First-principles data

Compound, Symmetry, System, Functional, Remark, Result
monoclinic Cu2Mn2AsSb, No. 11, uniaxial [100] strain of -4.5%, SevenNet-0 (machine-learned potential), -, strain-induced change in total energy 4.731 meV atom⁻¹; uniaxial tensile stress (negative in compression) -2.038 GPa
monoclinic Ga2Al3NP4, No. 8, -1.5% biaxial (100) strain at constant perpendicular cell length, DFT-PBEsol, -, strain-induced change in total energy 6.292 meV atom⁻¹; mean in-plane stress (negative in compression) -3.817 GPa
ordered W0.5Mo0.5S2, -, "freestanding sheet, +1.5% uniaxial strain along the shortest lattice vector", DFT-PBEsol, -, strain-induced change in total energy 2.527 meV atom⁻¹; uniaxial membrane stress (negative in compression) 1.977 N/m
trigonal Hg3Zn3SeTe5, No. 156, +0.5% (0001) biaxial strain, DFT-r2SCAN, -, strain-induced change in total energy 0.370 meV atom⁻¹; mean in-plane stress (negative in compression) 0.411 GPa
WPCl, -, "freestanding sheet, +1% in-plane biaxial strain", DFT-PBEsol, -, strain-induced change in total energy 2.135 meV atom⁻¹; mean in-plane 2D stress (positive = tensile) 1.349 N/m
ZrTiN2O, Cm, -0.8% uniaxial strain along [100], MACE-MPA-0 (machine-learned potential), -, strain-induced change in total energy 0.197 meV atom⁻¹; uniaxial tensile stress (negative in compression) -0.676 GPa
tetragonal NaBiTi2O6 (NBT), No. 99, +1% (001) biaxial strain, PW91, -, strain-induced change in total energy 0.744 meV atom⁻¹; mean in-plane stress (negative in compression) 0.990 GPa
hexagonal PbSi2C3, No. 186, +3% (11-20) biaxial strain, PET-OMat-S (machine-learned potential), -, strain-induced change in total energy 25.00 meV atom⁻¹; mean in-plane stress (negative in compression) 9.856 GPa
orthorhombic AlNbO4 (aluminium niobate), No. 65, +2.4% biaxial (010) strain at constant perpendicular cell length, DFT-PBE, -, strain-induced change in total energy 20.93 meV atom⁻¹; mean in-plane stress (negative in compression) 12.95 GPa
GeSb2Te4 (GST124), -, "freestanding sheet, in-plane uniaxial ε = +0.5%, ⊥ shortest lattice translation", DFT-PBEsol, -, strain-induced change in total energy 0.094 meV atom⁻¹; uniaxial membrane stress (negative in compression) 0.453 N/m
h-boron nitride, -, -1.5% (0001) biaxial strain, DFT (LDA), -, strain-induced change in total energy 14.21 meV atom⁻¹; mean in-plane stress (negative in compression) -17.93 GPa
orthorhombic NbW3C4, No. 44, -3% (100) biaxial strain, MACE-MPA-0 (machine-learned potential), -, strain-induced change in total energy 51.21 meV atom⁻¹; mean in-plane stress (negative in compression) -26.16 GPa
trigonal ordered Hf0.25Zr0.75Se2, No. 164, +0.8% (0001) biaxial strain, PBE+D3(BJ), -, strain-induced change in total energy 1.291 meV atom⁻¹; mean in-plane stress (negative in compression) 1.049 GPa
TaTi3Si4, Pmmm, +0.5% biaxial strain in the (100) plane, PET-OMat-S (machine-learned potential), -, strain-induced change in total energy 0.425 meV atom⁻¹; mean in-plane stress (negative in compression) 0.881 GPa
hexagonal SiO2 (silicon dioxide), No. 180, -3% (11-20) biaxial strain, DFT-PBEsol, -, strain-induced change in total energy 16.78 meV atom⁻¹; mean in-plane stress (negative in compression) -6.042 GPa
Ru5Rh, Pmm2, "+2% biaxial strain in the (001) plane, other dimensions held", PET-OMat-S (machine-learned potential), -, strain-induced change in total energy 23.52 meV atom⁻¹; mean in-plane stress (negative in compression) 12.96 GPa
monoclinic SnGe3SeTe3, No. 8, +2% biaxial (001) strain at constant perpendicular cell length, SevenNet-0 (machine-learned potential), -, strain-induced change in total energy 5.508 meV atom⁻¹; mean in-plane stress (negative in compression) 1.496 GPa
orthorhombic In6Ga2Te7S, No. 38, uniaxial [100] strain of +2%, DFT-PBE, -, strain-induced change in total energy 1.911 meV atom⁻¹; uniaxial tensile stress (negative in compression) 0.988 GPa
RuCo2NiSi8, P2/m, +1% biaxial strain in the (001) plane, GFN1-xTB (tight binding), -, strain-induced change in total energy 1.192 meV atom⁻¹; mean in-plane stress (negative in compression) 1.466 GPa
B2 MgAu, No. 221, +3% biaxial (111) strain at constant perpendicular cell length, EAM (force field), -, strain-induced change in total energy 22.99 meV atom⁻¹; mean in-plane stress (negative in compression) 5.891 GPa
orthorhombic BiSbO4 (bismuth antimonate), No. 65, uniaxial [001] strain of +2.4%, DFT-PBE, -, strain-induced change in total energy 5.373 meV atom⁻¹; uniaxial tensile stress (negative in compression) 4.886 GPa
La5YO9, P3m1, +1.5% biaxial strain in the (11-20) plane, MACE-MPA-0 (machine-learned potential), -, strain-induced change in total energy 2.743 meV atom⁻¹; mean in-plane stress (negative in compression) 1.823 GPa
monoclinic CdZn3STe3, No. 6, +2% (001) biaxial strain, DFT-PBE, -, strain-induced change in total energy 4.533 meV atom⁻¹; mean in-plane stress (negative in compression) 1.348 GPa
WMo3Se4Te4, Pm, "+2.25% biaxial strain in the (001) plane, other dimensions held", rev-vdW-DF2, -, strain-induced change in total energy 12.34 meV atom⁻¹; mean in-plane stress (negative in compression) 3.760 GPa
cubic BaB6 (barium hexaboride), No. 221, -3.6% (110) biaxial strain, PBE+D3(BJ), -, strain-induced change in total energy 35.01 meV atom⁻¹; mean in-plane stress (negative in compression) -15.17 GPa
orthorhombic YScIn2N4, No. 25, "+1.6% [100] uniaxial strain, lateral dimensions fixed", optB86b-vdW, -, strain-induced change in total energy 3.317 meV atom⁻¹; uniaxial tensile stress (negative in compression) 5.346 GPa
orthorhombic PtAgCuAl, No. 47, uniaxial [001] strain of +1.2%, EAM (force field), doubtful: it relaxed to a cell whose proportions differ from the given one's by over 8%, strain-induced change in total energy 0.653 meV atom⁻¹; uniaxial tensile stress (negative in compression) 1.208 GPa
SrGa2, P6/mmm, "-4.5% uniaxial strain along [1-100], other dimensions held", DFT-PBEsol, doubtful, strain-induced change in total energy 22.23 meV atom⁻¹
orthorhombic Ca2Si, Pnma, -1% uniaxial strain along [010], DFT-PBEsol, -, strain-induced change in total energy 0.495 meV atom⁻¹; uniaxial tensile stress (negative in compression) -0.564 GPa
A15 Nb3Sb, -, "+2% [110] uniaxial strain, lateral dimensions fixed", PET-MAD-S 1.6 (machine-learned potential), -, strain-induced change in total energy 5.710 meV atom⁻¹; uniaxial tensile stress (negative in compression) 4.830 GPa
monoclinic ordered MgSe0.75Te0.25, No. 8, +1.5% (001) biaxial strain, DFT-PBEsol, -, strain-induced change in total energy 2.129 meV atom⁻¹; mean in-plane stress (negative in compression) 0.829 GPa
HfZrN2, P-6m2, -1.5% biaxial strain in the (0001) plane, PET-MAD-S 1.6 (machine-learned potential), -, strain-induced change in total energy 8.604 meV atom⁻¹; mean in-plane stress (negative in compression) -7.971 GPa